Computed values

LDA gives LaLiO<sub>7</sub>Sb<sub>2</sub> in I-4m2 a volume of 13.2 Å^3/atom. SevenNet-l3i5 (machine-learned potential) gives MgInCH in P4/mmm a formation enthalpy of 0.53 eV/atom. PBEsol gives Al<sub>2</sub>AsP in P3m1 a lowest zone-centre optic mode frequency (negative when imaginary) of 48.50 cm-1, a mean electronic dielectric constant ε<sub>∞</sub> of 8.900, a n<sub>avg</sub> (long-wavelength limit, mean over directions) of 2.983 and a linear birefringence (e-ray index minus o-ray index) of -0.002. PBEsol predicts that BiCl<sub>6</sub>LiTl<sub>2</sub> in P4/mmm has a lowest zone-centre optic mode frequency (negative when imaginary) of -25.39 cm-1. PBE gives Li<sub>4</sub>OS<sub>3</sub>Zr in Cmc2<sub>1</sub> (-1.6% uniaxial strain along [100]) a unit-cell parameter a of 9.619 Å, a unit-cell edge length b of 8.837 Å, a length of lattice vector c of 7.452 Å, a ρ of 2.424 g/cm³, a nearest-neighbor distance averaged over all atoms of 2.154 Å and a shortest O–neighbor distance in the first coordination shell of 1.973 Å. PBE+D3(BJ) gives GaSiGe2 in P1 (P1 order with 50% unlike pairs) (remark: doubtful: it includes the strain energy of another functional's geometry) a relative energy vs. P2 ordering of -5.753 meV/atom. PBE predicts that O<sub>6</sub>PbSr<sub>2</sub>Zr in C2/m (on the lattice of Sr2ZrSnO6) has a calculated min. direct gap of 2.488 eV. PBE gives CoCuSi<sub>2</sub> in Pmn2<sub>1</sub> (-2.25% biaxial strain in the (100) plane) a longest Cu bond length in the first coordination shell of 2.702 Å.